Compound & Case & Functional & Remark & Isotropic hyperfine coupling a_iso(¹H) [MHz] & ¹H hyperfine coupling tensor principal component (smallest in magnitude) [MHz] & Intermediate-magnitude principal value of the ¹H hyperfine tensor [MHz] & Principal ¹H hyperfine coupling constant of greatest magnitude [MHz] \\
\hline
a-InGaZnO4 & H atom (neighbours Zn at 1.78 Å (which has 4 O), Zn at 1.84 Å (4 O); nearest O at 2.36 and 2.58 Å) with the most spin in its sphere at an O vacancy holding two H (charge +1; as two H on metals; the missing O was bonded to 2 In, 1 Ga and 1 Zn; nearest metals Ga at 2.1 Å, In at 2.2 Å, Zn at 2.3 Å, In at 2.5 Å and Zn at 3.2 Å) & LAK on r2SCAN geometries & a learned potential made the glass; the structure isn't a minimum in HSE06; this form is never the stable one in HSE06 & 718 & 717 & 719 & 719 \\